compound  symmetry  method  result
Zn₂MnTeO₆  C2/c, No. 15  r2SCAN+U  rms atomic displacement of zinc per Cartesian direction at 0 K 0.042 Å; rms atomic displacement of manganese per Cartesian direction at 0 K 0.045 Å; rms atomic displacement of tellurium per Cartesian direction at 0 K 0.029 Å; rms atomic displacement of oxygen per Cartesian direction at 0 K 0.055 Å
wurtz-stannite AgCd₂GaS₄  -  r2SCAN  rms atomic displacement of silver per Cartesian direction at 0 K 0.055 Å; rms atomic displacement of cadmium per Cartesian direction at 0 K 0.047 Å; rms atomic displacement of gallium per Cartesian direction at 0 K 0.044 Å; rms atomic displacement of sulfur per Cartesian direction at 0 K 0.053 Å
full-Heusler Co₂VGa  -  r2SCAN  rms atomic displacement of cobalt per Cartesian direction at 0 K 0.039 Å; rms atomic displacement of vanadium per Cartesian direction at 0 K 0.038 Å; rms atomic displacement of gallium per Cartesian direction at 0 K 0.037 Å
Hg₃CdTe₄  P-43m, No. 215  r2SCAN+rVV10  rms atomic displacement of mercury per Cartesian direction at 0 K 0.050 Å; rms atomic displacement of cadmium per Cartesian direction at 0 K 0.050 Å; rms atomic displacement of tellurium per Cartesian direction at 0 K 0.044 Å
LaCu₂O₄  I4₁/a, No. 88  r2SCAN  rms atomic displacement of lanthanum per Cartesian direction at 0 K 0.032 Å; rms atomic displacement of copper per Cartesian direction at 0 K 0.038 Å; rms atomic displacement of oxygen per Cartesian direction at 0 K 0.056 Å
Sc₄SeS₂  R-3m, No. 166  r2SCAN  rms atomic displacement of scandium per Cartesian direction at 0 K 0.048 Å; rms atomic displacement of selenium per Cartesian direction at 0 K 0.039 Å; rms atomic displacement of sulfur per Cartesian direction at 0 K 0.048 Å
CaLa2F8  C2/m  r2SCAN  rms atomic displacement of calcium per Cartesian direction at 0 K 0.049 Å; rms atomic displacement of lanthanum per Cartesian direction at 0 K 0.034 Å; rms atomic displacement of fluorine per Cartesian direction at 0 K 0.064 Å
NiO  Fm-3m  r2SCAN+U  rms atomic displacement of nickel per Cartesian direction at 0 K 0.037 Å; rms atomic displacement of oxygen per Cartesian direction at 0 K 0.052 Å